m-HfO2, C interstitial (C_{i}), net spin 0 μB at charge 0 and 1 μB at charge -1, in a metastable form at charge 0 / HSE06 hybrid DFT (remark: one charge is never the lowest (negative U); the host also self-traps holes; such values missed their lab check) / photoluminescence linewidth at 0 K for recombination of a valence-band hole with the defect in charge state -1: 0.58 eV